[ωB97M-V without VV10//ωB97X-D3(BJ)] gaseous WHCl3, name: trichlorohydridotungsten (remark: not checked against measurements): mean static electronic polarizability volume α′ = 12.7 Å^3
[ωB97M-V without VV10//ωB97X-D3(BJ)] gaseous SiMe2F(NHSiMe3), name: fluorodimethyl(trimethylsilylamino)silane (remark: not checked against measurements): mean static electronic polarizability volume α′ = 17.6 Å^3
[ωB97M-V without VV10//ωB97X-D3(BJ)] gaseous SiMe2(OMe), name: methoxodimethylsilicon (remark: not checked against measurements): mean static electronic polarizability volume α′ = 11.3 Å^3
[ωB97M-V without VV10//ωB97X-D3(BJ)] gaseous Mo(NtBu)(NH2), name: amido(tert-butylimido)molybdenum (remark: not checked against measurements): mean static electronic polarizability volume α′ = 18.3 Å^3
[ωB97M-V without VV10//ωB97X-D3(BJ)] gaseous PH2(SiH3), name: (silyl)phosphine (remark: not checked against measurements): mean static electronic polarizability volume α′ = 8.76 Å^3
[ωB97M-V without VV10//ωB97X-D3(BJ)] gaseous GeCl3(NC4H8), name: trichloro(pyrrolidino)germane (remark: not checked against measurements): mean static electronic polarizability volume α′ = 18.4 Å^3
[ωB97M-V without VV10//ωB97X-D3(BJ)] gaseous GeCl3(dmae), name: trichloro(2-dimethylaminoethoxy)germane (remark: not checked against measurements): mean static electronic polarizability volume α′ = 19.4 Å^3
[ωB97M-V without VV10//ωB97X-D3(BJ)] gaseous LaOBr, name: bromooxolanthanum (remark: not checked against measurements): mean static electronic polarizability volume α′ = 9.67 Å^3
[ωB97M-V without VV10//ωB97X-D3(BJ)] gaseous CBrI2, name: bromodiiodomethyl radical (remark: not checked against measurements): mean static electronic polarizability volume α′ = 15.5 Å^3
[ωB97M-V without VV10//ωB97X-D3(BJ)] gaseous RhO(OH), name: hydroxooxorhodium (remark: not checked against measurements): mean static electronic polarizability volume α′ = 6.45 Å^3
[ωB97M-V without VV10//ωB97X-D3(BJ)] gaseous LaH, name: lanthanum monohydride (remark: not checked against measurements; spin-contaminated): mean static electronic polarizability volume α′ = 26.4 Å^3
[ωB97M-V without VV10//ωB97X-D3(BJ)] gaseous GeF4(PH3), name: tetrafluoro(phosphine)germanium (remark: not checked against measurements): mean static electronic polarizability volume α′ = 8.53 Å^3
[ωB97M-V without VV10//ωB97X-D3(BJ)] gaseous Si(tBu)F3, name: (tert-butyl)trifluorosilane (remark: not checked against measurements): mean static electronic polarizability volume α′ = 10.7 Å^3
[ωB97M-V without VV10//ωB97X-D3(BJ)] gaseous In(O2CH)3, name: tris(formato)indium (remark: not checked against measurements): mean static electronic polarizability volume α′ = 11.9 Å^3
[ωB97M-V without VV10//ωB97X-D3(BJ)] gaseous CH2OH, name: hydroxymethyl radical (remark: not checked against measurements): mean static electronic polarizability volume α′ = 3.19 Å^3
[ωB97M-V without VV10//ωB97X-D3(BJ)] gaseous FeCl(CO)4, name: tetracarbonylchloroiron (remark: not checked against measurements): mean static electronic polarizability volume α′ = 15.1 Å^3
[ωB97M-V without VV10//ωB97X-D3(BJ)] gaseous Mo(EtCp)(CO)2(NO), name: dicarbonyl(ethylcyclopentadienyl)(nitrosyl)molybdenum (remark: not checked against measurements): mean static electronic polarizability volume α′ = 24.0 Å^3
[ωB97M-V without VV10//ωB97X-D3(BJ)] gaseous YCl, name: yttrium monochloride (remark: not checked against measurements): mean static electronic polarizability volume α′ = 19.3 Å^3
[ωB97M-V without VV10//ωB97X-D3(BJ)] gaseous MoBr2(CO)3, name: dibromotricarbonylmolybdenum (remark: not checked against measurements; a ground state's spin is unsure): mean static electronic polarizability volume α′ = 20.1 Å^3
[ωB97M-V without VV10//ωB97X-D3(BJ)] gaseous AlH(NMe2), name: (dimethylamido)hydridoaluminium (remark: not checked against measurements): mean static electronic polarizability volume α′ = 11.1 Å^3
[ωB97M-V without VV10//ωB97X-D3(BJ)] gaseous CoCl2(NHMe2), name: dichloro(dimethylamine)cobalt (remark: not checked against measurements): mean static electronic polarizability volume α′ = 13.4 Å^3
[ωB97M-V without VV10//ωB97X-D3(BJ)] gaseous SnH2I2, name: dihydridodiiodotin (remark: not checked against measurements): mean static electronic polarizability volume α′ = 16.6 Å^3
[ωB97M-V without VV10//ωB97X-D3(BJ)] gaseous InMe2(OtBu), name: (tert-butoxo)dimethylindium (remark: not checked against measurements): mean static electronic polarizability volume α′ = 17.5 Å^3
[ωB97M-V without VV10//ωB97X-D3(BJ)] gaseous WMe3, name: trimethyltungsten (remark: not checked against measurements): mean static electronic polarizability volume α′ = 13.4 Å^3